Computed values

According to r2SCAN, Ba6Pt2N (space group P21/c) has a DOS(EF) (with SOC) of 0.74 per eV per atom.
At the r2SCAN level, Sr2ScPt3As4 (space group P-4m2) shows a λ_dip (reflectance) of 670 nm and a reflectance at the dip of 36 %.
According to r2SCAN, Pd5CuZn4 (space group P4/mmm) (remark: elastically unstable) has a 11 component of the elastic stiffness tensor in Voigt notation of 157 GPa, a 12 component of the elastic stiffness tensor in Voigt notation of 188 GPa, a 13 component of the elastic stiffness tensor in Voigt notation of 139 GPa, a 33 component of the elastic stiffness tensor in Voigt notation of 227 GPa, a 44 component of the elastic stiffness tensor in Voigt notation of 84.1 GPa and a 66 component of the elastic stiffness tensor in Voigt notation of 95.2 GPa.
According to r²SCAN+rVV10, Th4BTe2Se (space group P2/m) has a calculated band-gap energy of 0.00 eV.
At the HSE06 level, Na4Y3ScS8 (space group R-3m) shows a calculated Eg (with SOC) of 3.01 eV.
According to r²SCAN+rVV10, BaMgSnTe3 (space group P21/m) has a m*h,b of 0.32 m_0, a hole effective mass at 2° from the a axis of 0.50 m_0 and a mh at 2° to the (001) plane normal of 11 m_0.
At the r2SCAN level, Cu3Al (space group I4/mmm) shows a mean Bader atomic volume of copper of 13.7 Å^3 and a mean Bader atomic volume of aluminum of 7.1 Å^3.
According to r²SCAN+rVV10, LiPaZrSe4 (space group Imma) has a bare plasma frequency ωpl of 1.28 eV, a √⟨v_F²⟩ of 2.00 ×10⁵ m/s, a product of resistivity and mean free path of 65.2 ×10⁻¹⁶ Ω m², a minimum plasma frequency of 0.82 eV, a max. plasma freq. of 1.87 eV and a resistivity–mean free path product along the best axis of 33.8 ×10⁻¹⁶ Ω m².
At the r²SCAN+rVV10 level, Fr8Br4Cl3 (space group C2/m) shows a formation energy from the elements of -1.90 eV per atom.
At the r2SCAN level, La6Cu2Ag (space group Immm) shows a N(EF) of 1.12 per eV per atom.
According to r²SCAN shifted to the HSE06 gap, TlP5 (space group Pmc21) has a refractive index for 589 nm light polarised parallel to the a-axis of 3.98, a b-axis refractive index at 589 nm of 3.87 and a refractive index along the c axis at 589 nm of 4.12.
According to r²SCAN+rVV10, C3H6ClNO (space group P21/c) has a conduction-band density-of-states effective mass of 3.3 m_0, an electron effective density of states (Nc) at 300 K of 1.5e+20 per cm³, a splitting between the lowest and second-lowest conduction bands of 0.07 eV, a mh of 8.6 m_0, a density-of-states mass md* for holes of 16 m_0 and an effective density of states in the valence band at 300 K of 1.6e+21 per cm³.
At the r2SCAN level, Ba3Zn2Sn3 (space group Cmcm) shows a CIE 1976 lightness of 74, a CIELAB a* (+ red, − green) of -1, a b* of 5 and a CIELAB chroma C* of 6.
According to r2SCAN, YZr5N6 (space group C2/m) has an EFG tensor eigenvalue Vzz for Y of -0.69 ×10²¹ V/m² and an asymmetry parameter of the electric field gradient at Y of 0.36.
At the HSE06 level, 6R-PbI2 shows a calculated direct gap Eg^dir of 2.95 eV, a calculated Eg (with SOC) of 2.07 eV and a calculated lowest direct bandgap including spin-orbit interaction of 2.07 eV. In the lab, PbI2 (2H, P-3m1) shows a band gap of 2.53 eV. In the lab, PbI2 (P-3m1) shows a band gap of 2.3 eV.
At the r²SCAN+rVV10 level, Sr2C2I (space group P-1) shows a shortest C–C bond length of 1.28 Å, a distance between the nearest strontium and carbon atoms of 2.57 Å and a distance between the nearest strontium and iodine atoms of 3.39 Å.